DFT results

According to DD-RSH-CAM, As vacancy in CaMg2As2 in P-3m1 (remark: further charges may be stable) has an ε(+2/+1) − Ev of 0.25 eV, an Ec − ε(+2/+1) of 1.85 eV, an ε(+1/0) − Ev of 2.08 eV and an Ec − ε(+1/0) of 0.03 eV.
According to r²SCAN with HSE06 band edges, O on N's site in Y(CN2)F in P21/m (site 2e at 0.56 0.25 0.78) has an ε(+1/-1) − Ev of 3.29 eV and an Ec − ε(+1/-1) of 1.27 eV.
At the HSE06 hybrid DFT level, nickel substituting for bismuth in BiIn3S4 in Cc, no. 9 shows an ε(+2/+1) − Ev of 0.59 eV, an Ec − ε(+2/+1) of 0.61 eV, an ε(+1/0) − Ev of 1.19 eV and an Ec − ε(+1/0) of 0.01 eV.
At the r²SCAN+rVV10 with HSE06 band edges level, barium substituting for cesium in Cs2TeI6 in Fm-3m, no. 225 (remark: further charges may be stable) shows an ε(+1/0) − Ev of 1.44 eV and an Ec − ε(+1/0) of 0.33 eV.
According to r²SCAN with HSE06 band edges, thulium substituting for cerium in ceria (CeO2) in Fm-3m, no. 225 (remark: further charges may be stable; 4f levels left out) has an ε(+2/+1) − Ev of 0.89 eV, an Ec − ε(+2/+1) of 2.63 eV, an ε(+1/-1) − Ev of 0.97 eV and an Ec − ε(+1/-1) of 2.54 eV.
According to HSE06 hybrid DFT, a vacancy on the arsenic sublattice in Mg3As2 in Ia-3, no. 206 (8a site at (0, 0, 0)) has an ε(+3/+2) − Ev of 0.45 eV, an Ec − ε(+3/+2) of 1.60 eV, an ε(+2/+1) − Ev of 0.51 eV, an Ec − ε(+2/+1) of 1.54 eV, an ε(+1/0) − Ev of 1.84 eV and an Ec − ε(+1/0) of 0.21 eV.
At the r2SCAN meta-GGA level, As on N's site in wurtzite AlN in P63mc (remark: As_N can rearrange into a lower defect) shows an ε(+3/+2) − Ev of -0.38 eV, an ε(+2/+1) − Ev of 0.15 eV and an ε(+1/0) − Ev of 0.76 eV.
According to HSE06 hybrid DFT, a native fluorine interstitial in Sr6Al7O16F in I-42d, no. 122 (remark: further charges may be stable) has an ε(0/-1) − Ev of 0.79 eV and an Ec − ε(0/-1) of 4.47 eV.
At the r²SCAN+rVV10 with HSE06 band edges level, Se vacancy in KCu2NbSe4 in Ama2 (site 4b at 0.25 0.29 0.49) (remark: further charges may be stable) shows an ε(+1/0) − Ev of 0.90 eV, an Ec − ε(+1/0) of 1.31 eV, an ε(0/-1) − Ev of 2.06 eV and an Ec − ε(0/-1) of 0.15 eV.
According to r2SCAN meta-GGA, Mg on Cu's site next to Zn on Cu's site in Cu2O in Pn-3m (remark: the host may rearrange around Mg_Cu–Zn_Cu(+1); the host may rearrange around Mg_Cu–Zn_Cu(0)) has an ε(+1/0) − Ev of 0.14 eV.
At the HSE06 hybrid DFT level, hydrogen in an interstitial position in Bi2Se2S in Pnma, no. 62 (remark: further charges may be stable) shows an ε(+1/-1) − Ev of 1.45 eV and an Ec − ε(+1/-1) of 0.09 eV.
At the DD-RSH-CAM level, hydrogen in an interstitial position in ZnSc2O4 in Fd-3m, no. 227 shows an ε(+1/-1) − Ev of 5.19 eV and an Ec − ε(+1/-1) of 1.22 eV.
At the PBE0 level, Hf on Zr's site next to La on Zr's site in monoclinic ZrO2 in P21/c (remark: the host may rearrange around Hf_Zr–La_Zr(+1)) shows an ε(+2/+1) − Ev of 0.66 eV and an ε(+1/0) − Ev of 0.72 eV.
According to r²SCAN with HSE06 band edges, lithium substituting for strontium in SrSnV2O8 in C2/c, no. 15 (remark: further charges may be stable) has an ε(0/-1) − Ev of 1.23 eV and an Ec − ε(0/-1) of 3.63 eV.
According to HSE06 hybrid DFT, a vacancy on the iridium sublattice in IrPS in P213, no. 198 (remark: further charges may be stable) has an ε(0/-1) − Ev of 1.43 eV, an Ec − ε(0/-1) of 1.28 eV, an ε(-1/-2) − Ev of 1.77 eV, an Ec − ε(-1/-2) of 0.94 eV, an ε(-2/-3) − Ev of 2.02 eV and an Ec − ε(-2/-3) of 0.69 eV.
At the HSE06 hybrid DFT level, a vacancy on the oxygen sublattice in ordered Sr2.5Ca0.5AlO4F in Fmm2, no. 42 (8c site (0, 0.15, 0.48)) (remark: further charges may be stable) shows an ε(+2/0) − Ev of 3.39 eV and an Ec − ε(+2/0) of 2.60 eV.